First-principles data

* bare Ru(0001), ordered monolayer of the carboxylic acid C19H38O2 (R-COOH → RCOO* + ½ H2, R = octadecyl), 5.29 molecules per nm², 1 per cell: BEEF-vdW on rev-vdW-DF2 geometries (remark: this kind of calculation missed its lab check; such changes were mostly too negative) overlayer-induced change in work function ΔW -1.61 eV
* clean MgO(100) surface, ordered monolayer of the amine C4H11N (R-NH2 → RNH2*, R = butyl), 3.79 molecules per nm², 1 per cell: BEEF-vdW on rev-vdW-DF2 geometries (remark: this kind of calculation missed its lab check; such changes were mostly too negative) work function shift relative to the uncoated surface, from the vacuum potential step in the absence of band bending -1.58 eV
* clean RuAl(110) surface, ordered monolayer of the alcohol C10H5F17O (R-OH → RO* + ½ H2, R = 1H,1H,2H,2H-perfluorodecyl), 2.66 molecules per nm², 1 per cell: optB88-vdW on rev-vdW-DF2 geometries (remark: this kind of calculation missed its lab check; r2SCAN+rVV10's magnetism here may be an artefact; such changes were mostly too negative; noisy by about 0.05 eV) overlayer-induced change in work function ΔW 0.27 eV
* clean (101) facet of anatase-phase TiO$_2$, ordered monolayer of the alcohol C8H18O (R-OH → RO* + H*, R = octyl, H* on a surface anion), 3.45 molecules per nm², 2 per cell: r2SCAN+rVV10 on rev-vdW-DF2 geometries (remark: this kind of calculation missed its lab check; such changes were mostly too negative; protons moved, so the layer isn't quite the equation's product) work function shift relative to the uncoated surface, from the vacuum potential step in the absence of band bending -1.84 eV
* pristine (111) facet of Au, ordered monolayer of the phosphonic acid C18H39O3P (R-PO(OH)2 → RPO3* + H2, R = octadecyl), 3.92 molecules per nm², 2 per cell: BEEF-vdW on rev-vdW-DF2 geometries (remark: this kind of calculation missed its lab check; such changes were mostly too negative; without the herringbone reconstruction) overlayer-induced change in work function ΔW 0.33 eV
* adsorbate-free wurtzite-structure ZnO(10$\bar{1}$0), ordered monolayer of the thiol C11H25NS (R-SH → RS* + H*, R = 11-aminoundecyl, H* on a surface anion), 2.98 molecules per nm², 1 per cell: rev-vdW-DF2 (remark: this kind of calculation missed its lab check; such changes were mostly too negative) work function shift relative to the uncoated surface, from the vacuum potential step in the absence of band bending -0.91 eV
* diamond(111):H at full coverage (one H per topmost C atom), ordered monolayer of the alkyne C12H5F17 (C-H* + R-C≡CH → C-CH=CHR*, R = 1H,1H,2H,2H-perfluorodecyl), 3.04 molecules per nm², 1 per cell: BEEF-vdW on rev-vdW-DF2 geometries (remark: this kind of calculation missed its lab check; such changes were mostly too negative) work function shift relative to the uncoated surface, from the vacuum potential step in the absence of band bending 0.55 eV
* pristine (111) facet of Pd, ordered monolayer of the phosphonic acid C12H27O3P (R-PO(OH)2 → RPO3H* + ½ H2, R = dodecyl), 4.36 molecules per nm², 2 per cell: BEEF-vdW on rev-vdW-DF2 geometries (remark: this kind of calculation missed its lab check; r2SCAN+rVV10's magnetism here may be an artefact; such changes were mostly too negative; without spin, though the layer may be magnetic) overlayer-induced change in work function ΔW -1.37 eV
* pristine (110) facet of Ta, ordered monolayer of the amine C18H39N (R-NH2 → RNH2*, R = octadecyl), 5.21 molecules per nm², 2 per cell: optB88-vdW on rev-vdW-DF2 geometries (remark: this kind of calculation missed its lab check; such changes were mostly too negative; noisy by about 0.05 eV) overlayer-induced change in work function ΔW -3.04 eV
* bare hexagonal La2O3(0001), ordered monolayer of the carboxylic acid C11H5F17O2 (R-COOH → RCOO* + H*, R = 1H,1H,2H,2H-perfluorodecyl, H* on a surface anion), 3.74 molecules per nm², 2 per cell: rev-vdW-DF2 (remark: this kind of calculation missed its lab check; such changes were mostly too negative; includes a rearrangement of the surface) work function shift relative to the uncoated surface, from the vacuum potential step in the absence of band bending 1.41 eV
* pristine (0001) facet of Re, ordered monolayer of the thiol C4H10S (R-SH → RS* + ½ H2, R = butyl), 4.36 molecules per nm², 2 per cell: rev-vdW-DF2 (remark: this kind of calculation missed its lab check; such changes were mostly too negative) overlayer-induced change in work function ΔW -1.76 eV
* bare rutile SnO2(110), ordered monolayer of the phosphonic acid C7H9O3P (R-PO(OH)2 → RPO3H* + H*, R = benzyl, H* on a surface anion), 3.11 molecules per nm², 2 per cell: BEEF-vdW on rev-vdW-DF2 geometries (remark: this kind of calculation missed its lab check; sensitive to the slab's thickness; such changes were mostly too negative; a proton has passed between the heads, so the equation gives their average form) work function shift relative to the uncoated surface, from the vacuum potential step in the absence of band bending -1.47 eV